{"formula": "water-induced Si–O bond rupture in a low-κ organosilicate modeled as a Si(CH3)3-OH cluster in aqueous solution", "case": "3 additional explicit water molecules, pure water, direct pathway without an adduct", "xc": "LC-ωPBE-D3(BJ)/SMD//B3LYP-D4", "remark": "this method missed its lab check", "Gibbs free energy barrier at 25 °C (largest rise from the reactants or any preceding minimum) [kJ mol⁻¹]": 156.1, "log10 of the Eyring rate constant per bond (s⁻¹) in pure water at 25 °C": -14.6}
{"formula": "α-Ga2O3 (R-3c) with Nb on 3.12% of the Ga sites (1.3×10²¹ cm⁻³)", "case": "periodic array of neutral dopants, at the undoped r2SCAN lattice, no spin-orbit coupling", "xc": "r2SCAN", "remark": "not checked against measurements; one dopant per cell can't show mixed charge states; dopant states pin the Fermi level, so the carrier count is an estimate", "free-electron-to-donor ratio n/N_D": 0.12}
{"formula": "Hf(CH3O)(CH3) adsorbed on the Si-terminated HfSi(210) surface (b < c < a)", "xc": "RPBE//rev-vdW-DF2", "remark": "the same calculation in rev-vdW-DF2 missed its lab check", "energy of formation from Hf(s), CH4(g), H2O(g) and H2(g) [eV]": 0.63}
{"formula": "MoSi2 (molybdenum silicide)", "sg": "I4/mmm, tetragonal", "case": "cleavage through a sheet of Ti on Mo sites in the (001) plane, C11b structure, 2.44 Ti per nm² or 1 per 4 primitive cells of the plane, charge-neutral cell, cleaved between atomic planes 1.33 Å apart, Si-terminated on both sides", "xc": "PBEsol on rescaled r2SCAN geometries", "remark": "not checked against measurements", "E_seg per Ti atom (bulk → relaxed cleavage surface, negative values weaken cohesion) [eV]": -0.76, "relative shift of the relaxed separation work from the pure-crystal value [%]": -5.7, "energy per unit cross-sectional area to cleave into two relaxed surfaces [J/m2]": 4.97}
{"formula": "ordered Hf0.5Zr0.5O2", "sg": "Pc, monoclinic", "case": "Al atom occupying a Hf lattice site complexed with a W atom occupying a Hf lattice site, polar orthorhombic phase, Hf and Zr in alternate (001) planes, charge 0, spin 1/2, about C1 symmetry, nucleus: Zr with 7 O at 2.06 to 2.27 Å, 3.39 Å from the atom with the most spin", "xc": "DD-PBE0 on HSE06 geometries", "remark": "hardly checked against measurements for such a metal; the isotropic part is numerically unsure by about 3 MHz; the isotropic part lacks core polarization", "⁹¹Zr isotropic hyperfine coupling constant [MHz]": -8.15}
{"formula": "O_i near the a-Al2O3/a-In3GaZn2O8 interface", "case": "d = 2.9 Å from interface 2 (a-Al2O3 side), Al_2In_1 neighbour shell at q = +2, Al_2Zn_1 at q = -2", "xc": "HSE06", "remark": "one site in one model; its depth differs with its charge", "M_tot (spin) for charge state -2 [μB]": 0.00, "nearest-neighbour distance of the O atom (O–Al), q = -2 [angstrom]": 1.772, "q_IAO(O), charge state -2 [e]": -1.01}
{"formula": "zinc-blende InP", "sg": "F-43m", "case": "Ga on P's site, charge +3, spin 1/2, about Cs symmetry, nucleus: P with 4 In at 2.51 to 2.58 Å, 4.52 Å from the atom with the most spin, mean of 2 alike", "xc": "HSE06", "remark": "this charge is never the stable one; the isotropic part lacks core polarization", "isotropic ³¹P hyperfine coupling constant [MHz]": 33.8, "³¹P dipolar HFC A_dip (A∥ = A_iso + 2A_dip) [MHz]": 15.7}
{"formula": "amorphous In-Ga-Zn oxide (In:Ga:Zn = 3:1:2)", "case": "O atom (bonded to 1 In, 1 Ga and 1 Zn; 2.11 Å from the defect) at interstitial H (charge +1; as a hydroxyl; nearest metals Zn at 2.4 Å, Zn at 2.5 Å, Zn at 2.7 Å, Zn at 2.8 Å and Ga at 3.1 Å)", "xc": "r2SCAN", "remark": "such values missed their lab check; a learned potential made the glass", "oxygen-17 quadrupolar coupling C_Q [MHz]": 4.39, "electric field gradient asymmetry parameter": 0.43}
{"formula": "bare RuAl(110)", "case": "ordered monolayer of the thiol C12H26S (R-SH → RS* + ½ H2, R = dodecyl), 3.19 molecules per nm², 2 per cell", "xc": "BEEF-vdW on rev-vdW-DF2 geometries", "remark": "this kind of calculation missed its lab check; r2SCAN+rVV10's magnetism here may be an artefact; such changes were mostly too negative", "work function shift ΔΦ on coating [eV]": -1.08}
{"formula": "near-interface Ga-O bond (regular, non-defective) in SiO2 on polar-face GaN", "case": "0.0 Å into the GaN from interface 1, the Ga face, (0001), of GaN against SiO2, total charge 0, reaction: Ga-O + H2O → Ga-OH + H-O", "xc": "HSE06", "remark": "one path at one site in one model; not checked against measurements", "formation energy of the initial state from the neutral site and gas-phase H2O [eV]": -1.26, "saddle-point energy relative to the neutral site and H2O at infinite separation [eV]": -1.12}
{"formula": "gas-phase ligand exchange PtH(CH3)2Cp + AlH3 → PtH2(CH3)Cp + AlH2(CH3)", "xc": "ωB97X-D3(BJ)", "entropy of the singlet transition state for step 1 of 2 relative to the separated reactants at 298 K and 1 bar [J/(mol K)]": -162.4, "ZPE contribution to ΔH‡ referenced to infinitely separated reactants (singlet channel, step 1 of 2) [kJ mol⁻¹]": 7.9}
{"formula": "wurtzite AlN", "sg": "P63mc, hexagonal", "case": "S atom occupying a N lattice site complexed with a N monovacancy, lowest formation energy configuration for each q", "xc": "DD-r2SCAN", "remark": "not checked against measurements", "transition level ε(0/+) measured from the VBM [eV]": 4.74, "pressure coefficient of the (+1/0) charge transition level with respect to the valence band edge [meV/GPa]": 8, "d[E_C − ε(+1/0)]/dP [meV/GPa]": 36}